Relaxed structures from a DFT study of these cases:
- Mo(CO)6 adsorbed on a full inhibitor layer of methanesulfonic acid (bound by MeSO3H → CH3SO3* + ½ H2; 5.6 per nm²) on bare TiN(100)
- the reaction [CH3O3S]* + Mo(CO)6 → [CH3O3S]Mo(CO)5* + CO at a full inhibitor layer of methanesulfonic acid (bound by MeSO3H → CH3SO3* + ½ H2; 5.6 per nm²) on bare TiN(100)
- the reaction Mo(CO)6 → Mo(CO)5* + CO* at a full inhibitor layer of methanesulfonic acid (bound by MeSO3H → CH3SO3* + ½ H2; 5.6 per nm²) on bare TiN(100)
- Mo(CO)6 adsorbed on a full inhibitor layer of methanesulfonic acid (bound by MeSO3H → CH3SO3* + ½ H2; 5.6 per nm²), less one molecule per cell, on bare TiN(100)
- the reaction [CH3O3S]* + Mo(CO)6 → [CH3O3S]Mo(CO)5* + CO at a full inhibitor layer of methanesulfonic acid (bound by MeSO3H → CH3SO3* + ½ H2; 5.6 per nm²), less one molecule per cell, on bare TiN(100)
- the reaction Mo(CO)6 → Mo(CO)5* + CO* at a full inhibitor layer of methanesulfonic acid (bound by MeSO3H → CH3SO3* + ½ H2; 5.6 per nm²), less one molecule per cell, on bare TiN(100)

They can include metastable forms and reference structures, such as a clean host or a free molecule. Learned potentials proposed many of the starting structures, and made any amorphous part.

A slab (C16H30MoN80O36S10Ti80), relaxed in r2SCAN+rVV10 with the first 80 atoms held:
253
Lattice="13.3585 0 0 0 13.3585 0 0 0 30" pbc="T T F"
N 0 0 6
N 6.679 0 6
Ti 4.676 0.668 6
Ti 11.355 0.668 6
N 2.672 1.336 6
N 9.351 1.336 6
Ti 0.668 2.004 6
Ti 7.347 2.004 6
N 5.343 2.672 6
N 12.023 2.672 6
Ti 3.34 3.34 6
Ti 10.019 3.34 6
N 1.336 4.008 6
N 8.015 4.008 6
Ti 6.011 4.676 6
Ti 12.691 4.676 6
N 4.008 5.343 6
N 10.687 5.343 6
Ti 2.004 6.011 6
Ti 8.683 6.011 6
N 0 6.679 6
N 6.679 6.679 6
Ti 4.676 7.347 6
Ti 11.355 7.347 6
N 2.672 8.015 6
N 9.351 8.015 6
Ti 0.668 8.683 6
Ti 7.347 8.683 6
N 5.343 9.351 6
N 12.023 9.351 6
Ti 3.34 10.019 6
Ti 10.019 10.019 6
N 1.336 10.687 6
N 8.015 10.687 6
Ti 6.011 11.355 6
Ti 12.691 11.355 6
N 4.008 12.023 6
N 10.687 12.023 6
Ti 2.004 12.691 6
Ti 8.683 12.691 6
Ti 0 0 8.112
Ti 6.679 0 8.112
N 4.676 0.668 8.112
N 11.355 0.668 8.112
Ti 2.672 1.336 8.112
Ti 9.351 1.336 8.112
N 0.668 2.004 8.112
N 7.347 2.004 8.112
Ti 5.343 2.672 8.112
Ti 12.023 2.672 8.112
N 3.34 3.34 8.112
N 10.019 3.34 8.112
Ti 1.336 4.008 8.112
Ti 8.015 4.008 8.112
N 6.011 4.676 8.112
N 12.691 4.676 8.112
Ti 4.008 5.343 8.112
Ti 10.687 5.343 8.112
N 2.004 6.011 8.112
N 8.683 6.011 8.112
Ti 0 6.679 8.112
Ti 6.679 6.679 8.112
N 4.676 7.347 8.112
N 11.355 7.347 8.112
Ti 2.672 8.015 8.112
Ti 9.351 8.015 8.112
N 0.668 8.683 8.112
N 7.347 8.683 8.112
Ti 5.343 9.351 8.112
Ti 12.023 9.351 8.112
N 3.34 10.019 8.112
N 10.019 10.019 8.112
Ti 1.336 10.687 8.112
Ti 8.015 10.687 8.112
N 6.011 11.355 8.112
N 12.691 11.355 8.112
Ti 4.008 12.023 8.112
Ti 10.687 12.023 8.112
N 2.004 12.691 8.112
N 8.683 12.691 8.112
Ti 4.677 0.665 10.225
Ti 11.353 0.672 10.227
Ti 0.67 2.001 10.224
Ti 7.346 2.007 10.227
Ti 3.338 3.343 10.227
Ti 10.02 3.337 10.224
Ti 6.013 4.672 10.224
Ti 12.689 4.679 10.226
Ti 2.006 6.008 10.223
Ti 8.681 6.015 10.227
Ti 11.356 7.344 10.224
Ti 4.674 7.351 10.227
Ti 0.666 8.686 10.227
Ti 7.349 8.68 10.225
Ti 3.341 10.016 10.224
Ti 10.017 10.022 10.227
Ti 6.01 11.358 10.227
Ti 12.692 11.352 10.224
Ti 2.002 12.694 10.227
Ti 8.684 12.687 10.224
N 6.681 0.001 10.257
N 13.357 -0.001 10.256
N 2.673 1.337 10.257
N 9.349 1.335 10.257
N 5.342 2.671 10.257
N 12.024 2.673 10.257
N 1.334 4.007 10.257
N 8.017 4.009 10.257
N 4.009 5.344 10.257
N 10.685 5.343 10.257
N 0.002 6.68 10.256
N 6.678 6.679 10.257
N 2.67 8.014 10.256
N 9.353 8.016 10.258
N 5.345 9.352 10.257
N 12.021 9.35 10.257
N 1.338 10.688 10.257
N 8.013 10.686 10.257
N 4.006 12.022 10.257
N 10.688 12.024 10.256
N 4.684 0.65 12.289
N 11.345 0.687 12.293
N 0.677 1.987 12.288
N 7.338 2.022 12.294
N 10.028 3.322 12.289
N 3.33 3.358 12.294
N 6.02 4.658 12.288
N 12.681 4.694 12.293
N 2.013 5.994 12.286
N 8.674 6.03 12.295
N 11.364 7.33 12.289
N 4.666 7.366 12.293
N 0.659 8.702 12.293
N 7.356 8.666 12.289
N 3.348 10.002 12.289
N 10.01 10.038 12.294
N 12.699 11.338 12.289
N 6.002 11.373 12.294
N 1.994 12.709 12.294
N 8.692 12.673 12.288
Ti 6.681 0.001 12.367
Ti 13.356 -0.001 12.364
Ti 2.674 1.337 12.367
Ti 9.349 1.335 12.366
Ti 5.341 2.67 12.367
Ti 12.025 2.673 12.367
Ti 1.334 4.006 12.367
Ti 8.017 4.009 12.367
Ti 4.01 5.344 12.367
Ti 10.685 5.342 12.367
Ti 0.002 6.68 12.365
Ti 6.677 6.678 12.367
Ti 2.67 8.014 12.365
Ti 9.354 8.017 12.368
Ti 12.021 9.35 12.366
Ti 5.346 9.352 12.368
Ti 1.338 10.688 12.367
Ti 8.013 10.686 12.368
Ti 4.005 12.021 12.368
Ti 10.688 12.023 12.364
O 6.929 0.114 14.39
O 9.109 1.204 14.39
O 2.921 1.449 14.39
O 5.101 2.54 14.39
O 12.274 2.787 14.389
O 1.096 3.878 14.389
O 8.266 4.122 14.391
O 10.446 5.211 14.39
O 4.256 5.456 14.39
O 6.436 6.546 14.39
O 0.253 6.788 14.385
O 2.434 7.878 14.386
O 9.604 8.133 14.395
O 11.784 9.221 14.391
O 5.593 9.467 14.389
O 7.775 10.555 14.391
O 1.584 10.803 14.39
O 3.764 11.891 14.393
O 10.935 12.136 14.389
O 13.114 13.233 14.389
S 7.958 0.782 15.242
S 3.951 2.115 15.243
S 13.304 3.453 15.242
S 9.297 4.786 15.243
S 5.286 6.122 15.242
S 1.28 7.461 15.236
S 10.638 8.791 15.246
S 6.625 10.128 15.244
S 2.614 11.464 15.245
S 11.964 12.805 15.238
H 4.977 0.064 15.786
H 0.972 1.404 15.785
H 10.322 2.734 15.785
H 6.312 4.072 15.786
H 2.303 5.415 15.799
H 11.659 6.733 15.779
H 7.643 8.073 15.775
H 3.637 9.412 15.786
H 12.995 10.752 15.782
H 8.983 12.089 15.797
O 11.428 0.508 16.041
O 7.424 1.851 16.037
O 3.417 3.182 16.04
O 12.77 4.521 16.038
O 8.764 5.853 16.042
O 4.752 7.189 16.039
O 0.742 8.536 16.02
O 6.092 11.194 16.044
O 2.08 12.53 16.045
O 10.111 9.854 16.055
C 4.559 0.898 16.344
C 0.551 2.236 16.343
C 9.906 3.568 16.343
C 5.895 4.906 16.343
C 1.883 6.253 16.349
C 11.25 7.569 16.34
C 7.234 8.907 16.338
C 3.221 10.245 16.345
C 12.576 11.588 16.337
C 8.562 12.926 16.348
H 9.324 0.06 16.949
H 3.709 0.579 16.941
H 5.324 1.387 16.942
H 13.058 1.916 16.937
H 1.311 2.725 16.947
H 9.056 3.25 16.942
H 10.672 4.056 16.941
H 5.046 4.587 16.942
H 6.66 5.396 16.94
H 1.03 5.939 16.946
H 2.645 6.747 16.948
H 10.403 7.254 16.944
H 12.024 8.054 16.932
H 6.386 8.591 16.941
H 8.002 9.393 16.933
H 2.37 9.927 16.943
H 3.987 10.733 16.943
H 11.724 11.268 16.931
H 13.342 12.078 16.934
H 7.71 12.608 16.943
O 0.147 9.606 18.841
O 8.987 10.836 18.786
O 12.292 0.673 19.096
C 9.918 11.012 19.422
C 12.785 10.233 19.467
C 12.014 13.063 19.631
Mo 11.53 11.347 20.656
C 11.057 9.645 21.703
C 13.096 11.695 21.934
C 10.306 12.445 21.884
O 10.797 8.701 22.288
O 9.63 13.053 22.574
O 0.603 11.892 22.652

A slab (C16H30MoN80O36S10Ti80), relaxed in r2SCAN+rVV10 with the first 80 atoms held:
253
Lattice="13.3585 0 0 0 13.3585 0 0 0 30" pbc="T T F"
N 0 0 6
N 6.679 0 6
Ti 4.676 0.668 6
Ti 11.355 0.668 6
N 2.672 1.336 6
N 9.351 1.336 6
Ti 0.668 2.004 6
Ti 7.347 2.004 6
N 5.343 2.672 6
N 12.023 2.672 6
Ti 3.34 3.34 6
Ti 10.019 3.34 6
N 1.336 4.008 6
N 8.015 4.008 6
Ti 6.011 4.676 6
Ti 12.691 4.676 6
N 4.008 5.343 6
N 10.687 5.343 6
Ti 2.004 6.011 6
Ti 8.683 6.011 6
N 0 6.679 6
N 6.679 6.679 6
Ti 4.676 7.347 6
Ti 11.355 7.347 6
N 2.672 8.015 6
N 9.351 8.015 6
Ti 0.668 8.683 6
Ti 7.347 8.683 6
N 5.343 9.351 6
N 12.023 9.351 6
Ti 3.34 10.019 6
Ti 10.019 10.019 6
N 1.336 10.687 6
N 8.015 10.687 6
Ti 6.011 11.355 6
Ti 12.691 11.355 6
N 4.008 12.023 6
N 10.687 12.023 6
Ti 2.004 12.691 6
Ti 8.683 12.691 6
Ti 0 0 8.112
Ti 6.679 0 8.112
N 4.676 0.668 8.112
N 11.355 0.668 8.112
Ti 2.672 1.336 8.112
Ti 9.351 1.336 8.112
N 0.668 2.004 8.112
N 7.347 2.004 8.112
Ti 5.343 2.672 8.112
Ti 12.023 2.672 8.112
N 3.34 3.34 8.112
N 10.019 3.34 8.112
Ti 1.336 4.008 8.112
Ti 8.015 4.008 8.112
N 6.011 4.676 8.112
N 12.691 4.676 8.112
Ti 4.008 5.343 8.112
Ti 10.687 5.343 8.112
N 2.004 6.011 8.112
N 8.683 6.011 8.112
Ti 0 6.679 8.112
Ti 6.679 6.679 8.112
N 4.676 7.347 8.112
N 11.355 7.347 8.112
Ti 2.672 8.015 8.112
Ti 9.351 8.015 8.112
N 0.668 8.683 8.112
N 7.347 8.683 8.112
Ti 5.343 9.351 8.112
Ti 12.023 9.351 8.112
N 3.34 10.019 8.112
N 10.019 10.019 8.112
Ti 1.336 10.687 8.112
Ti 8.015 10.687 8.112
N 6.011 11.355 8.112
N 12.691 11.355 8.112
Ti 4.008 12.023 8.112
Ti 10.687 12.023 8.112
N 2.004 12.691 8.112
N 8.683 12.691 8.112
Ti 4.677 0.665 10.224
Ti 11.353 0.672 10.227
Ti 0.67 2.001 10.224
Ti 7.345 2.007 10.227
Ti 3.338 3.343 10.226
Ti 10.02 3.337 10.224
Ti 6.013 4.672 10.224
Ti 12.689 4.679 10.226
Ti 2.006 6.008 10.223
Ti 8.681 6.015 10.227
Ti 11.356 7.344 10.224
Ti 4.674 7.351 10.227
Ti 0.666 8.686 10.227
Ti 7.349 8.68 10.225
Ti 3.341 10.016 10.224
Ti 10.017 10.022 10.227
Ti 6.01 11.358 10.227
Ti 12.692 11.351 10.224
Ti 2.002 12.694 10.227
Ti 8.684 12.687 10.224
N 6.681 0.001 10.257
N 13.357 -0.001 10.256
N 2.673 1.337 10.257
N 9.349 1.335 10.257
N 5.342 2.671 10.257
N 12.024 2.673 10.257
N 1.334 4.007 10.257
N 8.017 4.009 10.257
N 4.009 5.344 10.257
N 10.685 5.343 10.257
N 0.001 6.68 10.256
N 6.678 6.679 10.257
N 2.67 8.014 10.256
N 9.353 8.016 10.258
N 5.345 9.352 10.257
N 12.021 9.35 10.257
N 1.337 10.688 10.257
N 8.013 10.686 10.257
N 4.006 12.022 10.257
N 10.688 12.024 10.256
N 4.684 0.65 12.289
N 11.345 0.687 12.293
N 0.677 1.986 12.288
N 7.338 2.023 12.294
N 10.028 3.322 12.288
N 3.33 3.358 12.294
N 6.02 4.658 12.288
N 12.681 4.694 12.293
N 2.013 5.993 12.286
N 8.674 6.03 12.294
N 11.364 7.33 12.289
N 4.666 7.366 12.293
N 0.659 8.702 12.294
N 7.356 8.666 12.289
N 3.348 10.001 12.289
N 10.01 10.038 12.294
N 12.699 11.338 12.289
N 6.002 11.374 12.294
N 1.994 12.709 12.294
N 8.691 12.673 12.288
Ti 6.681 0.001 12.366
Ti 13.356 -0.001 12.364
Ti 2.674 1.337 12.367
Ti 9.349 1.335 12.366
Ti 5.341 2.671 12.367
Ti 12.025 2.673 12.367
Ti 1.334 4.006 12.367
Ti 8.017 4.009 12.367
Ti 4.009 5.344 12.367
Ti 10.685 5.342 12.367
Ti 0.002 6.68 12.365
Ti 6.677 6.678 12.367
Ti 2.671 8.014 12.365
Ti 9.354 8.017 12.368
Ti 5.346 9.352 12.368
Ti 12.021 9.35 12.366
Ti 1.338 10.688 12.367
Ti 8.013 10.686 12.368
Ti 4.005 12.022 12.368
Ti 10.688 12.023 12.364
O 6.929 0.115 14.39
O 9.109 1.205 14.389
O 2.921 1.449 14.39
O 5.101 2.54 14.39
O 12.274 2.787 14.389
O 1.096 3.877 14.389
O 8.266 4.122 14.39
O 10.446 5.211 14.39
O 4.256 5.456 14.389
O 6.436 6.546 14.389
O 0.254 6.788 14.385
O 2.435 7.878 14.385
O 9.603 8.134 14.395
O 11.783 9.221 14.391
O 5.593 9.468 14.389
O 7.775 10.555 14.391
O 1.584 10.803 14.39
O 3.764 11.891 14.393
O 10.935 12.136 14.389
O 13.113 13.232 14.389
S 7.958 0.783 15.241
S 3.951 2.115 15.243
S 13.304 3.452 15.242
S 9.296 4.786 15.243
S 5.285 6.122 15.242
S 1.28 7.462 15.236
S 10.639 8.79 15.247
S 6.625 10.127 15.244
S 2.614 11.465 15.245
S 11.964 12.804 15.239
H 4.977 0.064 15.786
H 0.971 1.403 15.785
H 10.322 2.734 15.785
H 6.312 4.072 15.786
H 2.302 5.415 15.8
H 11.66 6.731 15.774
H 7.642 8.071 15.772
H 3.637 9.412 15.786
H 12.994 10.75 15.782
H 8.982 12.091 15.797
O 11.427 0.507 16.041
O 7.423 1.853 16.035
O 3.417 3.182 16.04
O 12.77 4.521 16.038
O 8.764 5.853 16.042
O 4.751 7.189 16.039
O 0.743 8.536 16.019
O 6.093 11.193 16.045
O 2.08 12.53 16.045
O 10.113 9.851 16.059
C 4.559 0.898 16.343
C 0.55 2.236 16.343
C 9.906 3.568 16.343
C 5.895 4.906 16.343
C 1.883 6.254 16.35
C 11.252 7.566 16.338
C 7.234 8.905 16.336
C 3.221 10.246 16.345
C 12.576 11.587 16.336
C 8.561 12.928 16.348
H 9.322 0.062 16.949
H 3.709 0.579 16.941
H 5.324 1.387 16.942
H 13.058 1.916 16.938
H 1.312 2.724 16.946
H 9.056 3.25 16.942
H 10.672 4.056 16.94
H 5.045 4.587 16.942
H 6.66 5.396 16.94
H 1.03 5.94 16.946
H 2.645 6.747 16.948
H 10.405 7.249 16.942
H 12.026 8.048 16.929
H 6.386 8.589 16.939
H 8.003 9.389 16.931
H 2.37 9.928 16.943
H 3.987 10.733 16.942
H 11.724 11.267 16.931
H 13.342 12.076 16.934
H 7.708 12.61 16.942
O 0.038 9.536 18.846
O 8.924 10.86 18.771
O 12.315 0.626 19.092
C 9.854 11.024 19.412
C 12.694 10.181 19.472
C 12.004 13.026 19.628
Mo 11.464 11.328 20.655
C 10.937 9.643 21.703
C 13.031 11.634 21.945
C 10.261 12.466 21.869
O 10.645 8.707 22.286
O 9.595 13.097 22.547
O 0.539 11.805 22.667

A slab (C16H30MoN80O36S10Ti80), relaxed in r2SCAN+rVV10 with the first 80 atoms held:
253
Lattice="13.3585 0 0 0 13.3585 0 0 0 30" pbc="T T F"
N 0 0 6
N 6.679 0 6
Ti 4.676 0.668 6
Ti 11.355 0.668 6
N 2.672 1.336 6
N 9.351 1.336 6
Ti 0.668 2.004 6
Ti 7.347 2.004 6
N 5.343 2.672 6
N 12.023 2.672 6
Ti 3.34 3.34 6
Ti 10.019 3.34 6
N 1.336 4.008 6
N 8.015 4.008 6
Ti 6.011 4.676 6
Ti 12.691 4.676 6
N 4.008 5.343 6
N 10.687 5.343 6
Ti 2.004 6.011 6
Ti 8.683 6.011 6
N 0 6.679 6
N 6.679 6.679 6
Ti 4.676 7.347 6
Ti 11.355 7.347 6
N 2.672 8.015 6
N 9.351 8.015 6
Ti 0.668 8.683 6
Ti 7.347 8.683 6
N 5.343 9.351 6
N 12.023 9.351 6
Ti 3.34 10.019 6
Ti 10.019 10.019 6
N 1.336 10.687 6
N 8.015 10.687 6
Ti 6.011 11.355 6
Ti 12.691 11.355 6
N 4.008 12.023 6
N 10.687 12.023 6
Ti 2.004 12.691 6
Ti 8.683 12.691 6
Ti 0 0 8.112
Ti 6.679 0 8.112
N 4.676 0.668 8.112
N 11.355 0.668 8.112
Ti 2.672 1.336 8.112
Ti 9.351 1.336 8.112
N 0.668 2.004 8.112
N 7.347 2.004 8.112
Ti 5.343 2.672 8.112
Ti 12.023 2.672 8.112
N 3.34 3.34 8.112
N 10.019 3.34 8.112
Ti 1.336 4.008 8.112
Ti 8.015 4.008 8.112
N 6.011 4.676 8.112
N 12.691 4.676 8.112
Ti 4.008 5.343 8.112
Ti 10.687 5.343 8.112
N 2.004 6.011 8.112
N 8.683 6.011 8.112
Ti 0 6.679 8.112
Ti 6.679 6.679 8.112
N 4.676 7.347 8.112
N 11.355 7.347 8.112
Ti 2.672 8.015 8.112
Ti 9.351 8.015 8.112
N 0.668 8.683 8.112
N 7.347 8.683 8.112
Ti 5.343 9.351 8.112
Ti 12.023 9.351 8.112
N 3.34 10.019 8.112
N 10.019 10.019 8.112
Ti 1.336 10.687 8.112
Ti 8.015 10.687 8.112
N 6.011 11.355 8.112
N 12.691 11.355 8.112
Ti 4.008 12.023 8.112
Ti 10.687 12.023 8.112
N 2.004 12.691 8.112
N 8.683 12.691 8.112
Ti 4.677 0.665 10.221
Ti 11.354 0.671 10.231
Ti 0.669 1.998 10.228
Ti 7.347 2.008 10.224
Ti 3.338 3.343 10.225
Ti 10.021 3.335 10.224
Ti 6.013 4.673 10.222
Ti 12.688 4.678 10.225
Ti 2.005 6.01 10.222
Ti 8.681 6.014 10.225
Ti 11.356 7.344 10.223
Ti 4.673 7.35 10.225
Ti 0.665 8.688 10.228
Ti 7.349 8.679 10.222
Ti 3.34 10.016 10.223
Ti 10.018 10.023 10.23
Ti 6.01 11.357 10.224
Ti 12.691 11.354 10.234
Ti 2 12.694 10.23
Ti 8.688 12.687 10.227
N 6.682 0.001 10.254
N 13.356 -0.001 10.263
N 2.673 1.337 10.257
N 9.35 1.334 10.257
N 5.343 2.671 10.255
N 12.025 2.672 10.258
N 1.334 4.007 10.254
N 8.017 4.008 10.256
N 4.009 5.344 10.257
N 10.685 5.342 10.256
N 0.001 6.681 10.257
N 6.677 6.678 10.256
N 2.669 8.015 10.257
N 9.352 8.016 10.255
N 5.345 9.351 10.255
N 12.021 9.352 10.258
N 1.336 10.689 10.258
N 8.014 10.686 10.257
N 4.006 12.022 10.255
N 10.689 12.024 10.263
N 4.686 0.651 12.281
N 11.346 0.687 12.3
N 0.679 1.988 12.292
N 7.34 2.024 12.289
N 10.028 3.321 12.288
N 3.332 3.359 12.291
N 6.021 4.658 12.285
N 12.679 4.694 12.29
N 2.013 5.995 12.285
N 8.673 6.029 12.291
N 11.362 7.327 12.284
N 4.665 7.365 12.291
N 0.658 8.702 12.294
N 7.355 8.663 12.283
N 3.35 10.001 12.284
N 10.008 10.037 12.299
N 12.697 11.342 12.315
N 6.002 11.373 12.29
N 1.996 12.711 12.298
N 8.69 12.672 12.292
Ti 6.68 0 12.361
Ti 13.352 0.001 12.371
Ti 2.676 1.337 12.368
Ti 9.35 1.334 12.368
Ti 5.345 2.672 12.364
Ti 12.025 2.672 12.369
Ti 1.336 4.008 12.361
Ti 8.018 4.008 12.366
Ti 4.01 5.344 12.368
Ti 10.686 5.342 12.367
Ti 0.001 6.68 12.369
Ti 6.677 6.677 12.368
Ti 2.669 8.013 12.369
Ti 9.349 8.013 12.363
Ti 5.342 9.35 12.365
Ti 12.017 9.349 12.367
Ti 1.34 10.691 12.366
Ti 8.012 10.685 12.367
Ti 4.011 12.023 12.363
Ti 10.691 12.028 12.371
O 6.907 0.137 14.369
O 9.115 1.188 14.391
O 2.949 1.448 14.382
O 5.125 2.539 14.384
O 12.283 2.773 14.392
O 1.09 3.909 14.369
O 8.266 4.118 14.385
O 10.447 5.209 14.386
O 4.26 5.456 14.386
O 6.437 6.548 14.386
O 0.249 6.788 14.389
O 2.429 7.878 14.388
O 9.585 8.106 14.384
O 11.766 9.186 14.38
O 5.584 9.449 14.384
O 7.762 10.535 14.381
O 1.62 10.797 14.38
O 3.794 11.89 14.384
O 10.912 12.199 14.45
O 13.082 13.284 14.449
S 7.952 0.766 15.233
S 3.97 2.127 15.238
S 13.319 3.45 15.233
S 9.29 4.795 15.237
S 5.285 6.126 15.241
S 1.277 7.458 15.242
S 10.609 8.78 15.235
S 6.609 10.123 15.238
S 2.639 11.479 15.234
S 12.005 12.726 15.303
H 13.043 10.643 15.528
H 1.098 1.447 15.698
H 8.874 12.013 15.7
H 4.977 0.079 15.82
H 10.312 2.754 15.811
H 6.314 4.08 15.799
H 2.306 5.416 15.803
H 11.635 6.741 15.819
H 7.638 8.083 15.811
H 3.648 9.433 15.82
O 7.443 1.828 16.049
O 3.428 3.207 16.008
O 12.774 4.495 16.049
O 8.751 5.871 16.017
O 4.747 7.197 16.029
O 0.74 8.533 16.026
O 10.074 9.865 16.005
O 6.071 11.201 16.015
O 2.093 12.561 16.003
C 12.67 11.396 16.211
O 11.521 0.337 16.288
C 0.623 2.228 16.283
C 8.532 12.862 16.284
C 4.564 0.926 16.363
C 9.891 3.595 16.357
C 5.895 4.918 16.351
C 1.88 6.25 16.354
C 11.217 7.586 16.361
C 7.215 8.923 16.357
C 3.223 10.275 16.361
H 13.143 1.826 16.843
H 11.862 10.996 16.816
H 0.12 11.802 16.812
H 9.355 13.294 16.844
H 1.336 2.727 16.934
H 6.657 5.413 16.947
H 1.027 5.931 16.949
H 11.982 8.088 16.948
H 2.359 9.967 16.945
H 7.705 12.591 16.935
H 3.708 0.625 16.964
H 5.328 1.418 16.959
H 9.036 3.286 16.954
H 10.65 4.093 16.954
H 5.046 4.603 16.953
H 2.637 6.745 16.957
H 10.371 7.281 16.97
H 6.364 8.61 16.956
H 7.974 9.422 16.955
H 3.974 10.768 16.974
Mo 11.435 0.502 18.732
C 9.528 1.213 18.869
C 12.034 2.448 18.874
C 10.714 11.949 18.896
C 0.031 13.264 18.905
O 8.485 1.633 19.093
O 12.335 3.53 19.101
O 10.278 10.911 19.108
O 1.117 12.974 19.121
C 11.414 0.537 20.675
O 11.4 0.553 21.827
C 5.528 11.884 22.582
O 6.577 11.482 22.654
